First-principles data

Formula	Theory	Remark	Result
AuGa₂ deposited on Ge(110)	r²SCAN	-	interface energy per unit area 0.54 J/m^2
crystalline Ti₃Hf/a-HfO₂ gate stack, with 2 interfacial O atoms per nm²	r²SCAN with HSE06 band edges	a learned potential made the glass; doubtful	Schottky barrier height for holes 4.492 eV